{"formula": "a single Ni adatom on Mo(110)", "xc": "r2SCAN+rVV10", "remark": "this method missed its lab check on barriers", "hopping diffusion barrier in the easiest direction [eV]": 0.421}
{"formula": "amorphous SiO2 with 4.1 OH per nm²", "case": "reaction [C5H13O2Si]* + Ru(dmbd)(CO)3 → [C5H13O2Si]Ru(dmbd)(CO)2* + CO (Ru(dmbd)(CO)3 = tricarbonyl(2,3-dimethylbutadiene)ruthenium) at a full inhibitor layer of trimethoxy(propyl)silane (bound by Si(nPr)(OMe)3 + H* → SiC5H13O2* + CH4O; 2.8 per nm²), 1.45 nm² cell, gas at 10 Pa", "xc": "transition-state theory on rev-vdW-DF2//r2SCAN+rVV10", "remark": "not checked against measurements; one patch of a glass that a learned potential made; the slab has a lower form; with estimated vibrations", "Arrhenius activation energy of the reaction from the adsorbed state (250 °C) [eV]": 2.09, "log10 of the rate constant of the reaction from the adsorbed state in s⁻¹ (250 °C)": -9.1, "log10 of the reverse rate constant in s⁻¹ (250 °C)": 10.2, "log10 of the reaction probability per collision (250 °C)": -23.3}
{"formula": "the gas-phase reaction Sc(Me-amd)Cp2 → Sc(CH3NC(CH2)NCH3)Cp + CpH", "case": "Me-amd: N,N'-dimethylacetamidinate", "xc": "transition-state theory on PBE0-D3(BJ) with Lindemann falloff", "remark": "the same calculation in ωB97M-V missed its lab check on main-group rates; the saddle lies below the separated products", "log10 of the rate constant in s⁻¹ (300 °C, in 100 Pa of N2)": -8.7}
{"formula": "the gas-phase reaction AlCl2(NiPr2) → AlCl2 + NiPr2", "xc": "ωB97M-V//PBE0-D3(BJ)", "remark": "not checked against measurements", "bond dissociation enthalpy at 298 K [kJ/mol]": 389.0, "Gibbs energy of reaction at 298 K and 1 bar [kJ/mol]": 330, "Gibbs energy of reaction at 500 K and 1 bar [kJ/mol]": 288, "Gibbs energy of reaction at 700 K and 1 bar [kJ/mol]": 248}
{"formula": "amorphous Ta2O5 with 4.7 OH per 100 Å² of surface", "case": "reaction O-H* + HfCp2Me2 → O-Hf(C5H5)2Me* + CH4 (HfCp2Me2 = bis(cyclopentadienyl)dimethylhafnium), slab cell with a surface area of 1.27 nm²", "xc": "rev-vdW-DF2//r2SCAN+rVV10", "remark": "r2SCAN+rVV10 missed its lab check on barriers; one patch of a glass that a learned potential made; the saddle covers only part of the step; the slab has a lower form", "activation barrier (from the adsorbed state) [eV]": 0.36, "transition-state energy (relative to the separated reactants) [eV]": -0.80}
{"formula": "bare Ru(0001)", "case": "reaction [C5H14NSi]* + RuCpEt(CO)2 → Et* + [C5H14NSi]Ru(C5H5)(CO)2* (RuCpEt(CO)2 = dicarbonyl(cyclopentadienyl)(ethyl)ruthenium) at a full inhibitor layer of (dimethylamino)trimethylsilane (bound by SiMe3(NMe2) → SiC5H14N* + ½ H2; 1.9 per nm²), 1.57 nm² cell, gas at 10 Pa", "xc": "transition-state theory on optB88-vdW//r2SCAN+rVV10", "remark": "not checked against measurements; from a constrained structure, not a true saddle; the final products' energy is unknown; with estimated vibrations", "log10 of the net rate per site in s⁻¹, ignoring competing reactions (150 °C)": -31.9, "log10 of the net rate per site in s⁻¹, ignoring competing reactions (250 °C)": -26.4, "log10 of the net rate per site in s⁻¹, ignoring competing reactions (350 °C)": -22.6}
{"formula": "amorphous In-Ga oxide (In:Ga = 1:1)", "case": "Ga atom (bonded to 4 O; 3.15 Å from the defect) at an O vacancy holding one H (charge +1; as H on metal; the missing O was bonded to 3 In; nearest metals In at 2.0 Å, In at 2.1 Å, In at 2.5 Å, Ga at 3.2 Å and In at 3.5 Å)", "xc": "HSE06 on r2SCAN geometries", "remark": "such values missed their lab check; a learned potential made the glass", "quadrupole coupling C_Q of ⁷¹Ga [MHz]": 18.9}
{"formula": "wurtzite AlN containing 8.33 at.% lanthanum relative to total cations", "case": "(0001) film, +2% biaxial strain, one Al44La4N48 SQS", "xc": "PBEsol", "remark": "not checked against measurements", "lattice constant a [Å]": 3.250, "lattice constant c [Å]": 5.004}